Computed values

## beta-N4Si3, H–B defect pair (H_i–B_Si), charge -1, spin 1/2, about C1 symmetry, nucleus: N with 3 Si at 1.73 to 1.74 Å, 2.5 Å from the atom with the most spin
DD-PBE0 on HSE06 geometries results
remark: this charge is never the stable one
isotropic part of the nitrogen-14 hyperfine tensor: 4.08 MHz
axial part b of the ¹⁴N hyperfine interaction (A∥ = a_iso + 2b): 2.23 MHz
¹⁴N quadrupole coupling constant e²qQ/h: -2.38 MHz
spin density integrated over the atom's Voronoi cell: 0.035 electrons

## Si2N2O (Cmc21), N on O's site, charge 0, spin 1/2, about Cs symmetry, nucleus: N with 3 Si at 1.72 to 1.73 Å, 2.76 Å from the atom with the most spin, mean of 2 alike
PBEsol on HSE06 geometries results
isotropic part of the nitrogen-14 hyperfine tensor: 0.97 MHz
axial part b of the ¹⁴N hyperfine interaction (A∥ = a_iso + 2b): 2.71 MHz
¹⁴N quadrupole coupling constant e²qQ/h: -1.74 MHz
spin density integrated over the atom's Voronoi cell: 0.049 electrons

## wurtzite GaN (P63mc), vacancy–F defect pair (V_Ga–F_N), charge +2, spin 3/2, about Cs symmetry, nucleus: N with 3 Ga at 1.93 to 1.94 Å, with the most spin, mean of 3 alike
HSE06 hybrid DFT results
remark: a state with opposed spins is lower; the ground state is unsure
isotropic part of the nitrogen-14 hyperfine tensor: 11.1 MHz
axial part b of the ¹⁴N hyperfine interaction (A∥ = a_iso + 2b): 13.1 MHz
¹⁴N quadrupole coupling constant e²qQ/h: 4.53 MHz
η: 0.03
spin density integrated over the atom's Voronoi cell: 0.879 electrons
s-orbital spin population in the atom's PAW sphere: 0.023 electrons

## wurtzite AlN, vacancy–O defect pair (V_Al–O_N), charge 0, spin 1, about Cs symmetry, nucleus: N with 3 Al at 1.87 to 1.88 Å, with the most spin, mean of 2 alike
r²SCAN on HSE06 geometries results
remark: in a test radical the isotropic part was over 25% off the all-electron value
isotropic part of the nitrogen-14 hyperfine tensor: 24.1 MHz
axial part b of the ¹⁴N hyperfine interaction (A∥ = a_iso + 2b): 16.6 MHz